First-principles data

monoclinic GeTa₂O₆ (space group C2/c) by a learned potential, on slabs that it relaxed and DFT didn't => ⟨γ⟩_Wulff (MLIP-relaxed slabs, not DFT-relaxed) 0.86 J/m^2, surface area share of the dominant form in the equilibrium morphology (slabs relaxed by ML potential, not DFT) 43 %, flatness of the Wulff construction from slabs optimized with a machine-learned interatomic potential and not with DFT 1.79, elongation of the equilibrium crystal shape from slabs relaxed with a machine-learned potential rather than DFT 1.13, Wulff particle sphericity Ψ (surface slabs relaxed by a machine-learning force field, not DFT) 0.85
Ba4Sr4Ca4H5F19 (space group C2), (11-2) surface by r2SCAN => surface energy σ 0.60 J/m^2
orthorhombic ZnInSbTe (space group Pmn2₁) by r²SCAN+rVV10 => shear modulus μ 22 GPa, elastic modulus (E) 58 GPa
GaAl3O6 (space group Pna21) by r2SCAN => shear modulus μ 106 GPa, elastic modulus (E) 274 GPa
Cs2S3O10 (space group P-1) by r²SCAN+rVV10 => ρ_calc 3.36 g/cm³, formation energy with respect to competing phases 0 meV per atom, crystal binding energy relative to isolated atoms 4.31 eV/atom
Cs2Sr3Ti4O11F2 (space group Fmm2) by r²SCAN+rVV10 => ρ_calc 5.18 g/cm³, crystal binding energy relative to isolated atoms 6.12 eV/atom
SmIrIn (space group P-62m) by r2SCAN (remark: 4f moments left out) => total magnetic moment per atom 0.00 μB per atom
trigonal CoRuCu (space group P3m1) by r2SCAN => ρ_calc 10.15 g/cm³, formation energy with respect to competing phases 151 meV per atom, crystal binding energy relative to isolated atoms 4.82 eV/atom, DOS(E_F) 0.83 per eV per atom
monoclinic V₅O₁₂ (space group C2) by r²SCAN+U => volume per atom 15.2 Å³/atom
trigonal GeAs₄Te₇ (space group P3̄m1) by the study of doping limits (r²SCAN+rVV10, against HSE06's band edges) => depth of the n-type pinning level below the bottom of the conduction band 0.55 eV, p-type Fermi-level pinning energy above the valence-band maximum 0.01 eV
CsAs2S3 (space group Imm2) by r²SCAN+rVV10 => ρ_calc 3.31 g/cm³, formation energy with respect to competing phases 29 meV per atom, crystal binding energy relative to isolated atoms 3.27 eV/atom
tetragonal Ba₅Ho₈Mn₄O₂₁ (space group I4/m) by r²SCAN+U (remark: 4f levels left out) => calculated band-gap energy 2.41 eV
rhombohedral Mn₄Sc₃HfTi₈O₂₄ (space group R3), double counting: fixed, kelvin: 600 by PBEsol+DMFT at 600 K with a fixed double counting => relative DMFT spectral weight of the magnetic ions at the poorer gap edge (taken as 0 for no gap or a gap set by a wide band) 0.00 %
monoclinic Cu₂CdGeTeSe₃ (space group Cm) by HSE06 => calculated band-gap energy 0.79 eV
tetragonal Th₅Pd₂Au (space group I4/mcm) by r2SCAN => K_0 89 GPa
scheelite-type ZrSiO₄ by HSE06 => total magnetic moment per atom 0.00 μB per atom
orthorhombic ThCo (space group Cmcm), (010) slab, non-spin-polarized by r2SCAN => surface energy σ 0.97 J/m^2
Ag4BeAl2Si3O12 (space group P-42c) by HSE06 => calculated minimum direct band gap 3.58 eV, calculated band gap with SOC 3.54 eV, ρ_calc 3.44 g/cm³, formation energy with respect to competing phases 23 meV per atom
MgCo8CdB8 (space group Pmmn) by r2SCAN => ρ_calc 7.11 g/cm³, formation energy with respect to competing phases 38 meV per atom, crystal binding energy relative to isolated atoms 5.24 eV/atom, DOS(E_F) 0.29 per eV per atom
orthorhombic Zn₂(NH₂)F₃ (space group Pmn2₁) by HSE06 => heat of formation -1.58 eV/atom
rhombohedral Cs₂NiW₃O₁₂ (space group R32) by r2SCAN => K_0 123 GPa
beta-Y₂Si₂O₇ by r2SCAN => E_ST (hole) 0.95 eV, hole polaron level depth (ε_pol − E_VBM) 2.55 eV, O-centered hole polaron level depth 2.55 eV
Zn2Sn5Te8 (space group R-3m) by r2SCAN => shear modulus μ 10 GPa, elastic modulus (E) 28 GPa
CuCoTe2 (space group P-3m1) by r²SCAN+rVV10 => maximum local moment m_max 1.10 Bohr magnetons, saturation magnetisation μ_0M_s 0.00 T, absolute spin polarisation at the Fermi level 0.00 %, E(lowest non-FM order) − E(FM) -13.5 meV per magnetic atom